Task: estimate the HSE06 result for Mg_{B} in hexagonal BN (at the measured lattice, charge 0, spin 1/2, about C1 symmetry, nucleus: B with 3 N at 1.42 to 1.45 Å, 1.42 Å from the atom with the most spin) (remark: in a test radical the isotropic part was over 25% off the all-electron value).
Answer: smallest-magnitude principal value of the ¹¹B hyperfine tensor -6.06 MHz, intermediate-magnitude principal value of A(¹¹B) -17.6 MHz, boron-11 HFC principal value (largest in magnitude) -20.9 MHz and core-polarization correction to the ¹¹B Fermi-contact hyperfine coupling 0.74 MHz